DFT results

According to r²SCAN, Hf2TiNi2Pd2As4 [Pm] (at 300 K) (remark: metallic, and in good metals electrons carry most of the heat; the lattice part leaves out scattering by electrons, so may be too high) has a κ_lat of 4.4 W/(m·K), a phonon thermal conductivity of the isotopically pure crystal of 4.4 W/(m·K), a lattice thermal conductivity of a polycrystal with 100 nm grains of 2.6 W/(m·K), a lattice thermal diffusivity α_L of 1.8 mm²/s, a volumetric heat capacity at constant volume of 2.38 MJ/(m³ K) and a heat-capacity-weighted anharmonic phonon linewidth as a percentage of frequency of 1.3. At the r²SCAN level, V2Fe3Ge2 [R3m] (T = 600 K) shows a κ_lat of 9.0 W/(m·K), a phonon thermal conductivity of the isotopically pure crystal of 9.2 W/(m·K), a lattice thermal conductivity of a polycrystal with 100 nm grains of 6.7 W/(m·K), a lattice thermal diffusivity α_L of 2.8 mm²/s, a volumetric heat capacity at constant volume of 3.26 MJ/(m³ K) and a heat-capacity-weighted anharmonic phonon linewidth as a percentage of frequency of 0.81. According to r²SCAN, PbTi2O6 [C2/m] (T = 600 K) has a κ_lat of 3.2 W/(m·K), a phonon thermal conductivity of the isotopically pure crystal of 3.2 W/(m·K), a lattice thermal conductivity of a polycrystal with 100 nm grains of 2.7 W/(m·K), a lattice thermal diffusivity α_L of 1.0 mm²/s, a volumetric heat capacity at constant volume of 3.18 MJ/(m³ K) and a heat-capacity-weighted anharmonic phonon linewidth as a percentage of frequency of 6.8. At the r²SCAN level, Sr2Zr7O16 [R-3] (T = 600 K) shows a κ_lat (a axis) of 3.2 W/(m·K), a lattice thermal conductivity along the b axis of 3.2 W/(m·K) and a lattice thermal conductivity along the c axis of 3.6 W/(m·K). According to r2SCAN+rVV10, K2PtBr4 [P4/mmm] (T = 300 K) has a κ_lat of 0.66 W/(m·K), a phonon thermal conductivity of the isotopically pure crystal of 0.66 W/(m·K), a lattice thermal conductivity of a polycrystal with 100 nm grains of 0.56 W/(m·K), a lattice thermal diffusivity α_L of 0.53 mm²/s, a volumetric heat capacity at constant volume of 1.24 MJ/(m³ K) and a heat-capacity-weighted anharmonic phonon linewidth as a percentage of frequency of 6.5. According to r²SCAN, Mg2ZnP2 [P3m1] (T = 300 K) has a κ_lat (a axis) of 2.3 W/(m·K), a lattice thermal conductivity along the b axis of 2.3 W/(m·K) and a lattice thermal conductivity along the c axis of 1.4 W/(m·K). At the r2SCAN+rVV10 level, ordered MgTe0.75Se0.25 [P-4m2] (T = 300 K) shows a κ_lat of 10 W/(m·K), a phonon thermal conductivity of the isotopically pure crystal of 11 W/(m·K), a lattice thermal conductivity of a polycrystal with 100 nm grains of 4.8 W/(m·K), a lattice thermal diffusivity α_L of 8.2 mm²/s, a volumetric heat capacity at constant volume of 1.23 MJ/(m³ K) and a heat-capacity-weighted anharmonic phonon linewidth as a percentage of frequency of 0.78. According to r2SCAN+U, Co2FeSnO6 [R3] (T = 300 K) has a κ_lat (a axis) of 14 W/(m·K), a lattice thermal conductivity along the b axis of 14 W/(m·K) and a lattice thermal conductivity along the c axis of 16 W/(m·K).